Computed values

AM05 run on hcp Mg in P63/mmc finished: C33 = 69.7 GPa, C44 = 18.9 GPa, C66 = 17.4 GPa [measured: C33 61.55 GPa (hexagonal, single crystal, 298 K), C44 16.4 GPa (single crystal, 298 K), C66 16.9 GPa (hexagonal, single crystal, 298 K)]